Simulation summary

## In12V3WO28 (space group Imm2)
r²SCAN results
ρ: 6.73 g/cm^3
energy relative to competing phases: 57 meV atom⁻¹
cohesive energy of the solid: 4.97 eV atom⁻¹

## cubic In₈As₇N (space group F-43m)
r²SCAN results
ρ: 5.69 g/cm^3
energy relative to competing phases: 89 meV atom⁻¹
cohesive energy of the solid: 3.02 eV atom⁻¹
DOS(EF): 0.07 per eV per atom

## tetragonal ZrTiMo (space group I4mm)
r²SCAN results
ρ: 7.04 g/cm^3
energy relative to competing phases: 92 meV atom⁻¹
cohesive energy of the solid: 5.32 eV atom⁻¹
DOS(EF): 1.01 per eV per atom

## cubic Ti₆ZnSb (space group Pm-3)
PBEsol results
ρ: 6.01 g/cm^3
energy relative to competing phases: 21 meV atom⁻¹
DOS(EF): 1.45 per eV per atom

## Sb2Se2S (space group R-3m)
HSE06+D3 results
ρ: 5.87 g/cm^3
energy relative to competing phases: 29 meV atom⁻¹

## h-ZrRuAs
r2SCAN+rVV10 results
ρ: 9.09 g/cm^3
energy relative to competing phases: 6 meV atom⁻¹
cohesive energy of the solid: 6.21 eV atom⁻¹
DOS(EF): 0.78 per eV per atom

## RuAsTe (space group P21/c)
r²SCAN results
ρ: 8.44 g/cm^3
energy relative to competing phases: -51 meV atom⁻¹
cohesive energy of the solid: 4.28 eV atom⁻¹
lab value: density = 8.58 g/cm³ (arsenopyrite type, 298 K, X-ray density)

## triclinic Cu₃(AsO₄)₂ (space group P-1)
r²SCAN results
ρ: 5.04 g/cm^3
cohesive energy of the solid: 4.17 eV atom⁻¹
lab value: Cu3(AsO4)2 (synthetic monoclinic P21/c): density = 5.032 g/cm³ (X-ray density from cell)

## orthorhombic Fe₂Co₃Al (space group Cmmm)
r²SCAN results
ρ: 7.64 g/cm^3
energy relative to competing phases: 16 meV atom⁻¹
cohesive energy of the solid: 4.84 eV atom⁻¹
DOS(EF): 0.17 per eV per atom

## trigonal Mo₂Al (space group P-3m1)
r²SCAN results
ρ: 7.91 g/cm^3
energy relative to competing phases: 91 meV atom⁻¹
cohesive energy of the solid: 5.13 eV atom⁻¹
DOS(EF): 0.47 per eV per atom

## orthorhombic K₂AuBi (space group Cmcm)
r2SCAN+rVV10 results
ρ: 5.87 g/cm^3
energy relative to competing phases: -23 meV atom⁻¹
cohesive energy of the solid: 2.54 eV atom⁻¹

## cubic CaPd₃O₄ (space group Pm-3n)
r²SCAN results
ρ: 7.35 g/cm^3
energy relative to competing phases: -104 meV atom⁻¹
cohesive energy of the solid: 4.57 eV atom⁻¹
DOS(EF): 0.13 per eV per atom

## InSbSe (space group P21/m)
r2SCAN+rVV10 results
ρ: 5.23 g/cm^3
energy relative to competing phases: 32 meV atom⁻¹
cohesive energy of the solid: 3.12 eV atom⁻¹

## orthorhombic Tm₂Te₅ (space group Cmcm)
r2SCAN+D4 results
ρ: 8.01 g/cm^3
energy relative to competing phases: 45 meV atom⁻¹
DOS(EF): 0.15 per eV per atom

## HfZrRh2 (space group Fm-3m)
r²SCAN results
ρ: 11.32 g/cm^3
energy relative to competing phases: 94 meV atom⁻¹
cohesive energy of the solid: 6.57 eV atom⁻¹
DOS(EF): 0.90 per eV per atom

## orthorhombic SmMnSi₂ (space group Cmcm)
r²SCAN results
ρ: 6.03 g/cm^3
energy relative to competing phases: -10 meV atom⁻¹
DOS(EF): 0.29 per eV per atom